Computed values

Q: What does DFT-PBEsol give for BaTiO₃ (perovskite) (-2% biaxially strained (001) film, P4mm structure, pseudo-cubic axes a ≤ b, single-domain fixed-strain response at 0 K) (remark: the same calculation in r2SCAN+rVV10 missed its lab check; the cell is polar, so this may be a frozen ferroelectric's response)?
A: The orientationally averaged static dielectric constant is 171, the static relative permittivity along the film normal is 23.5, the static εr (E ∥ a) is 244, the static κ along the b axis is 244 and the static dielectric tensor component εcc is 23.5.